Simulation summary

Calculations on Te8S (space group C2) with r2SCAN+rVV10 yield a ΔHf of 0.02 eV atom⁻¹.

With r2SCAN+rVV10, we obtain for SnSb (tin antimonide) (space group P6_3/mmc, hexagonal) a ΔHf of 0.03 eV atom⁻¹.